First-principles data

Compound  System  Theory  Remark  Result
(Al, Sb) co-doped rutile TiO2 with 1 Al and 1 Sb on Ti sites in 16 formula units  lowest arrangement found, stress-free, space group Fmm2, the ideal rutile cell's axes a ≤ b, single domain at 0 K and fixed strain  PBEsol  the same calculation in r2SCAN+rVV10 missed its lab check; the cell is polar, so this may be a frozen ferroelectric's response; undoped rutile TiO2 comes out much too soft  effective k value along c over ±1 MV/cm 289; electric polarisation induced by a 1 MV/cm field in the less polarisable sense of the c axis 23.66 μC/cm²; U_stored (1 MV/cm, E ∥ c, stiffer polarity) 8.64 J/cm³; electric polarisation induced by a 1 MV/cm field in the more polarisable sense of the c axis 27.37 μC/cm²; Wst at 1 MV/cm (field along the softer of ±c) 10.05 J/cm³
a-SiBCN containing 8 at.% H (Si28B24N54C8H10 cell)  one Kr atom, solute at rest in its lowest-energy site in one amorphous cell, centred 3.1 Å from the nearest atom of the solute-free host, minimum solute–host separation r(Kr–H) = 3.17 Å  r2SCAN+rVV10  the glass is a bond-switching model; bonds of the glass change; counted from a lower form of the glass  net charge on the Kr atom by Bader partitioning 0.00 e; displacement of the most displaced atom of the amorphous host 0.76 angstrom; host strain energy 0.02 eV
reaction Ir(MeCp)(cod)* + H* → Ir(cod)* + MeCpH* on Ir(111)  MeCpH: 1-methylcyclopentadiene, cod: 1,5-cyclooctadiene  optB88-vdW//rev-vdW-DF2  this method puts whole depositions too far uphill  reaction energy for separately adsorbed reactants and products -2.43 eV
adsorbed WO on W(110)  -  rev-vdW-DF2  -  net atoms-in-molecules (AIM) charge of the adsorbate -0.55 e; adsorbate-induced work function change, one adsorbate per 1.14 nm² -0.28 eV; wavenumber of the stiffest harmonic adsorbate mode 669 1/cm